- bare TiN(100), reaction [CH3S]* + MoCl5 → Cl* + [CH3S]MoCl4 at a full inhibitor layer of methanethiol (bound by MeSH → CH3S* + ½ H2; 6.2 per nm²), 1.78 nm² cell, gas at 10 Pa: transition-state theory on r2SCAN+rVV10 (remark: not checked against measurements; from a constrained structure, not a true saddle; its electronic state is in doubt; the adsorbed precursor is ionized, so this holds only at about one per cell; with estimated vibrations) log10 of the prefactor of the reaction from the adsorbed state in s⁻¹ (400 °C) 10.8
- bare Cu(111) surface, reaction HfCl4 → HfCl3* + Cl* at a full inhibitor layer of benzoic acid (bound by PhCOOH → C7H5O2* + ½ H2; 5.4 per nm²), less one molecule per cell,, 1.48 nm² cell: r2SCAN+rVV10 (remark: the inhibitors move aside, over an unknown barrier) reacting Hf-Cl distance at the transition state 3.16 Å, reacting Hf-Cu distance at the transition state 2.89 Å, reacting Cl-Cu distance at the transition state 2.40 Å
- amorphous HfO2 with 6.7 OH per nm², reaction O-H* + HfCl4 → O-HfCl3* + HCl at a full inhibitor layer of phenylphosphonic acid (bound by PhPO3H2 + OH* → PC6H5O3* + H* + H2O; 3.3 per nm²), less one molecule per cell,, 1.19 nm² cell: r2SCAN+rVV10 (remark: not checked against measurements; from a constrained structure, not a true saddle; one patch of a glass that a learned potential made; the true top may be higher) transition-state energy (relative to the separated reactants) -0.34 eV, activation barrier (from the adsorbed state) 1.20 eV, shift of the transition-state energy by the inhibitor (inhibited less uninhibited surface, each at its best site) 1.30 eV
- amorphous SiO$_{2}$ surface bearing 4.1 OH groups per nm², reaction [C6H5O]* + Ru(tmm)(CO)3 → [C6H5O]Ru(tmm)(CO)2* + CO (Ru(tmm)(CO)3 = tricarbonyl(trimethylenemethane)ruthenium) at a full inhibitor layer of phenol (bound by phenol + OH* → C6H5O* + H2O; 4.1 per nm²), less one molecule per cell,, 1.45 nm² cell: optB88-vdW//r2SCAN+rVV10 (remark: not checked against measurements; from a constrained structure, not a true saddle; one patch of a glass that a learned potential made; the slab has a lower form) transition-state energy (relative to the separated reactants) 1.63 eV, activation barrier (from the adsorbed state) 2.44 eV
- bare Ru(0001) surface, reaction Ru(tmm)(CO)3 → Ru(tmm)(CO)2* + CO* (Ru(tmm)(CO)3 = tricarbonyl(trimethylenemethane)ruthenium) at a full inhibitor layer of (3-aminopropyl)triethoxysilane (bound by APTES → SiC9H22NO3* + ½ H2; 1.3 per nm²), 1.57 nm² cell, gas at 10 Pa: transition-state theory on r2SCAN+rVV10 (remark: not checked against measurements; from a constrained structure, not a true saddle; the inhibitors move aside, over an unknown barrier; the rate leaves out the wait in a deeper state, so may be far too fast; the top may be a constrained point on the way into the layer; with estimated vibrations) log10 of the prefactor of the reaction from the adsorbed state in s⁻¹ (250 °C) 12.1, log10 of the rate constant of the reaction from the adsorbed state in s⁻¹ (250 °C) 8.8
- bare W(110) surface, reaction Hf(MeCp)2Me2 → C14H19Hf* + H* (by C-H scission; Hf(MeCp)2Me2 = dimethylbis(methylcyclopentadienyl)hafnium) at a full inhibitor layer of acetic acid (bound by AcOH → C2H3O2* + ½ H2; 7.4 per nm²), 1.48 nm² cell, gas at 10 Pa: transition-state theory on optB88-vdW//r2SCAN+rVV10 (remark: not checked against measurements; from a constrained structure, not a true saddle; its electronic state is in doubt; the final products' energy is unknown; the inhibitors move aside, over an unknown barrier; with estimated vibrations) log10 of the net rate per site in s⁻¹, ignoring competing reactions (150 °C) -52.5, log10 of the net rate per site in s⁻¹, ignoring competing reactions (250 °C) -43.1, log10 of the net rate per site in s⁻¹, ignoring competing reactions (350 °C) -36.7